compound; space group; case; method; result
AlBiNaReRu2Ti3; I-4m2; -; r²SCAN; formation energy -0.58 eV per atom
Ba5BiGe5KO21Zn3; P2_1; -; HSE; calculated band gap 2.84 eV
Bi2Pt3Sb; Cmcm; -; GGA-PBEsol; bulk modulus 129 GPa
Fe3O8RhZn2; R-3m; gap: HSE06, wavelength: 589, thickness: 500; an independent-particle absorption spectrum (r2SCAN+U, shifted to HSE06's gap); "calculated height of the onset of absorption above the band gap 0.02 eV; refractive index at 589 nm 2.39; birefringence at 589 nm 0.143"
HgO3Ti; C2/m; -; r²SCAN; energy above competing phases 19 meV/atom
MnRhTe4; P2/m; -; r²SCAN; formation energy -0.38 eV per atom
F24In3Li2NaRh4; R-3; -; HSE; calculated band gap 3.44 eV
Au2Hg3Ir3Te6; Cmcm; -; r²SCAN; bulk modulus 82 GPa
GeMgO3; C2/m; (100) face; GGA-PBEsol; surface energy 0.35 J/m²
CsTe4Y; P4/nbm; elements: metals; r2SCAN+rVV10; energy of the cheapest swap of two unlike atoms 3.14 eV
marcasite-type N2Ru; -; (120) face; r²SCAN; work function 4.44 eV
Cl6GdLa17O24; P2/m; -; HSE; calculated band gap 3.80 eV
CsF10Y3; Fm-3m; -; r2SCAN+rVV10; net magnetic moment 0.00 μB per atom
CSiTa3; Cmcm; -; r²SCAN; volume 14.2 Å³ per atom
double perovskite Ba2CoO6W; -; -; r2SCAN+U; bulk modulus 141 GPa
BPt2; P-3m1; (01-11) face, slab: large; r²SCAN; adsorption energy of H by r2SCAN -0.41 eV
Bi2GaH5Li2O10; P1; -; r2SCAN+D4; net magnetic moment 0.00 μB per atom
Hg9Cd11Te4S16; P-4; -; r2SCAN+rVV10; "density 6.29 g/cm³; energy above competing phases 30 meV/atom; cohesive energy 2.51 eV/atom"
KNbTeO6; Ima2; -; r²SCAN; volume 15.2 Å³ per atom
B2O6VZr; R-3; -; r²SCAN; volume 10.1 Å³ per atom
CaO4Sr; R-3; -; HSE; calculated least direct gap 5.31 eV
TaRu4Al3; P4/mmm; -; r²SCAN; bulk modulus 239 GPa
Ni3Sc; P-4m2; neutral vacancy on the nickel sublattice; r²SCAN; change of the net moment by a vacancy -0.97 μB
Ti2FeCo3Si2; Pn-3m; (111) surface; r²SCAN; surface energy 2.63 J/m²